First-principles data

compound & symmetry & method & remark & result \\
\hline
TiMoRuIr5 & Pmm2 & DFT (r2SCAN) & - & volume 14.4 Å³ per atom \\
trigonal BInSb₂ & P3m1 & PET-OMat-S (machine-learned potential) & - & energy of formation 0.34 eV per atom \\
WGe2 & I4/mmm & DFT (r2SCAN) & - & volume 15.1 Å³ per atom \\
cubic Cu₃Ge₄O₁₂Sr & Im3̄ & hybrid DFT (HSE06) & - & calculated band gap 3.64 eV \\
tetragonal Cd₂Fe₃Zn & P4/mmm & DFT (PBEsol) & - & lowest optical phonon at the zone centre (negative if imaginary) 75.92 cm⁻¹ \\
fcc Rh & - & AM05 & - & density of states within about 0.2 eV of the Fermi level 1.266 states/eV per atom; mean Fermi velocity 6.222 10⁵ m/s \\
rhombohedral MgPb₃SnTe₅ & R3m & DFT (r2SCAN) & - & calculated smallest direct gap 0.888 eV \\
MnGe3SSe3 & Cm & PBEsol+U & not the ground state & largest spin moment on one atom 4.559 μB \\